AsTaO4 [Cmmm], at 1.5 GPa; HSE06@PBE; calculated band gap 1.8 eV
NbSSe, two-dimensional (2D) nanosheet; GGA-PBE (remark: without LO-TO splitting); highest zone-center phonon frequency 360 cm-1
GaInY2S6 [P-6m2]; mBJ (remark: doubtful); hole mass (harmonic mean over directions) 0.890 m_e
AlInGa2O6 [P-3m1]; MACE-MPA-0 (machine-learned potential) (remark: without LO-TO splitting); highest zone-center phonon frequency 654 cm-1